Computed values

Ru3Co2RhAl6 (Cmmm)
functional: SG4
average volume per atom: 13 Å^3/atom

(110) ruthenium monoboride surface (I41md, tetragonal), 4.0 Å film
functional: PBEsol
work function φ: 5.0 eV

Ti3Pd4 (I4/mmm)
functional: PET-OMAD-S (machine-learned potential)
remark: doubtful: the cell is unstable against strain in DFT
elastic constant C44: 79.25 GPa
polycrystalline Poisson's ratio ν (Hill average): 0.356

InMnV6 (Pm-3, cubic), neutral missing Mn atom (Va_Mn), 32-atom cell
functional: MS-PBEl
density of states within about 0.4 eV of the Fermi energy: 1.034 states/eV per atom

GaIn2P3 (R3, rhombohedral), Pb substitutional on In (Pb_In) (site 2 of 2), 1 in 16
functional: r²SCAN
unit-cell parameter a: 7.044 Å
length of lattice vector c: 20.16 Å
⟨d⟩ from the doped site to its 4 NNs: 2.668 Å
relative variation of the volume per atom: 1.048 %

corundum-type titanium sesquioxide (R-3c, rhombohedral), Ir substitutional on Ti (Ir_Ti), 1 in 16
functional: HSE06
remark: doubtful: a missing or small moment may come from starting with too little spin, or none
density of states within about 0.4 eV of the Fermi energy: 0.246 states/eV per atom

Cl4GeMn (C2/m, monoclinic), sheet, 1 layer
functional: HSE06
max. atomic spin moment m_s: 4.614 Bohr magnetons

stannite Cu2CdSnSe4 (I-42m), Ge substituting for Sn, 1 in 4
functional: r²SCAN+D3(BJ)-ATM
substitutional energy: 0.3 eV

zirconium trisulphide (P21/m, monoclinic), Ag substitutional on Zr (Ag_Zr), 1 in 8
functional: r²SCAN+D3(BJ)
net spin magnetic moment per cell: 0.999 Bohr magnetons
max. atomic spin moment m_s: 0.148 Bohr magnetons

Ti3Ru2 (P4/mmm)
functional: r²SCAN
unit-cell parameter a: 3.064 Å
length of lattice vector c: 15.90 Å

Nb2Ta8Zr (C2/m, monoclinic)
functional: PBEsol
average volume per atom: 18 Å^3/atom

(11-20) MoNi2Si3 surface (R3m, rhombohedral), 3.7 Å film
functional: PET-OMat-S (machine-learned potential)
surface energy per unit area: 1.6 J m-2

ScSe2Y (R3m, rhombohedral)
functional: HSE06
calculated E_gap: 0.0 eV

LiCdBO3 (P-6)
functional: HISS
calculated widest band gap in the vicinity of the Fermi level: 4.794 eV
calculated HOMO-LUMO energy gap ΔE_HL: 4.794 eV

Zr2Ti4TaMoGe4 (I4mm)
functional: optB88-vdW
calculated E_gap: 0.0 eV

(110) HfMoNiTi surface (P4mm, tetragonal), 11.2 Å film
functional: vdW-DF-C09
work function φ: 3.9 eV

HfGeO4 (I41/a), (101) surface, 8.8 Å film
functional: r²SCAN
valence band maximum below the vacuum level: 6.4 eV

3R-molybdenum(IV) sulfide, Bi substitutional on Mo (Bi_Mo), 1 in 12
functional: PET-OMat-S+D3(BJ) (machine-learned potential)
substitutional energy: 5.5 eV

Cu2InLu2 (P4/mbm, tetragonal)
functional: BEEF-vdW
remark: doubtful: it includes the strain energy of another functional's geometry
E_form: -0.3 eV atom⁻¹

In5La3Ni (P31m, trigonal), Sn substitutional on In (Sn_In) (9-fold site), 1 in 15
functional: SG4
remark: doubtful: it includes the strain energy of another functional's geometry
substitutional energy: -0.6 eV

(10-10) ScZn6Zr2 surface (P6/mmm, hexagonal), 12.8 Å film
functional: vdW-DF2
remark: doubtful: it includes the strain energy of another functional's geometry
surface energy per unit area: 1.2 J m-2

ordered MoS0.5SeTe0.5, As substitutional on Se (As_Se) (site 2 of 2) in a sheet, 1 in 12
functional: r²SCAN+D3(BJ)-ATM
substitutional energy: 1.8 eV

Co2Ga9Sr (P6/mmm, hexagonal), Fe substitutional on Co (Fe_Co), 1 in 4
functional: r²SCAN
density of states within about 0.4 eV of the Fermi energy: 0.228 states/eV per atom

(100) Ag3Hf surface (P4/nmm, tetragonal), 6.4 Å film
functional: SG4
density of states within about 0.2 eV of the Fermi energy: 0.617 states/eV per atom